| Formula | Symmetry | System | Functional | Result |
|---|---|---|---|---|
| PbSn<sub>2</sub>SiO<sub>8</sub> | C2 | - | MACE-MPA-0+D3(BJ) (machine-learned potential) | atomic volume 14 Å3/atom |
| tetragonal rutile SnO<sub>2</sub> | - | +2% equibiaxial strain in (001) | SCAN | E<sub>strained</sub> − E<sub>unstrained</sub> 9.022 meV per atom; average of the two in-plane principal stresses (tension taken as positive) 6.124 GPa |
| ordered Ru<sub>2</sub>Si<sub>0.25</sub>Ge<sub>0.75</sub> | P-6m2 | - | r²SCAN | theoretical energy band gap 0.0 eV |
| InNa<sub>5</sub>Se<sub>2</sub>S<sub>2</sub> | P2<sub>1</sub> | uniaxial strain ∥ [001]: +0.5% | PET-MAD-S 1.6 (machine-learned potential) | atomic volume 25 Å3/atom |